First-principles data

| Formula | Space group | Method | CBM effective mass [m0] |
|---|---|---|---|
| CrTeCl | I4_1md | r2SCAN+rVV10 | 0.86 |
| CuSnNbS5 | P21/m | r2SCAN+rVV10 | 0.66 |
| SrZnSn2O6 | R3 | r²SCAN | 0.36 |
| Tl2SrS2 | R-3m | r²SCAN | 1.01 |